First-principles data

We ran DFT-PBEsol on CrNbS<sub>4</sub> [Cmmm] and found that its lattice parameter a is 8.030 Å, its lattice parameter b is 8.150 Å, its c lattice constant is 3.357 Å, its density is 4.129 g/cm^3, its average nearest-neighbor distance ⟨d<sub>NN</sub>⟩ is 2.328 Å and its shortest center-to-vertex distance in the Cr coordination polyhedron is 2.286 Å.

We ran DFT-PBE on TaNb3N4 [Pm] and found that its lattice parameter a is 5.655 Å, its lattice parameter b is 3.225 Å, its c lattice constant is 5.732 Å, its density is 8.193 g/cm^3, its average nearest-neighbor distance ⟨d<sub>NN</sub>⟩ is 2.053 Å and its ∠(a, c) of the conventional cell is 90.46 °.

We ran DFT (LDA) on Sr<sub>3</sub>ZrTi<sub>2</sub>O<sub>9</sub> [P-3m1] and found that its lattice parameter a is 5.560 Å, its c lattice constant is 6.833 Å, its density is 5.391 g/cm^3 and its average nearest-neighbor distance ⟨d<sub>NN</sub>⟩ is 2.097 Å.

We ran DFT-PBEsol on Hf<sub>2</sub>Zr<sub>2</sub>C<sub>3</sub>N [R-3m] and found that its lattice parameter a is 3.265 Å, its c lattice constant is 31.95 Å, its density is 9.956 g/cm^3 and its average nearest-neighbor distance ⟨d<sub>NN</sub>⟩ is 2.279 Å.